First-principles data

LAK with a full core hole on r2SCAN geometries gives an O atom (neighbours Ga at 1.84 Å (which has 4 O), Zn at 2.04 Å (3 O), Zn at 2.06 Å (4 O), Zn at 2.10 Å (5 O); 2.65 Å from the defect) at an O vacancy (charge 0; the missing O was bonded to 1 Ga and 2 Zn; nearest metals Ga at 1.5 Å, Zn at 1.6 Å, Zn at 2.5 Å, Ga at 3.2 Å and Ga at 3.5 Å) in amorphous oxide of Ga and Zn in the atomic ratio 5:1 (1 eV smearing, energy calibration from the experimental ZnO peak position) (remark: such values missed their lab check; a learned potential made the glass) a peak energy of the O K-edge absorption (5th of 5 peaks) of 546.4 eV.